First-principles data

PBEsol on r²SCAN geometries gives dissolved Cr in V2N (P-31m) (rich limits set by the pure elements or spontaneous vacancies, ignoring other compounds) (remark: the same calculation in r2SCAN missed its lab check) an equilibrium activation energy of diffusion by V vacancies, from its most stable site (V-rich) of 5.69 eV and an equilibrium activation energy of diffusion by V vacancies, from its most stable site (N-rich) of 4.01 eV.